DFT results

| crystal | space group | case | theory | remark | result | experimental value |
|---|---|---|---|---|---|---|
| La₂YLuO₆ | No. 156 | P3m1 configuration, 30% heteroatomic pairs | HSE06@PBE | doubtful | calculated band gap 5.36 eV | - |
| luzonite-type InGa₃P₄ | - | - | DFT-PBE | - | volume 22.5 Å³/atom | - |
| SnGe | No. 44 | uniaxial strain ∥ [010]: +1% | DFT-PBEsol | - | density of states within about 0.2 eV of the Fermi level 0.092 states/eV per atom; energy relative to the unstrained cell 0.592 meV/atom; uniaxial stress, positive in tension 0.735 GPa | - |
| Sn₅Ge₃Si₂ | No. 8 | +0.5% (001) biaxial strain | DFT-PBE | - | energy relative to the unstrained cell 0.341 meV/atom; mean in-plane stress, positive in tension 0.458 GPa | - |
| B2 WMo | - | - | SCAN | - | energy of formation -0.01 eV/atom | - |
| B2 YAg | - | - | DFT (LDA) | - | calculated band gap 0.00 eV | band gap 0 eV (B2 (CsCl type), a metal, no gap) |
| 4H-SiC | No. 186 | - | DFT (LDA) | - | mean electron mass 0.36 m_e | electron mass 0.36 m_e (4H, 300 K) |
| Ge2STe | Pm | +4.5% shear strain between [001] and [010] | DFT-PBEsol | - | energy relative to the unstrained cell 1.549 meV/atom; shear stress 0.449 GPa | - |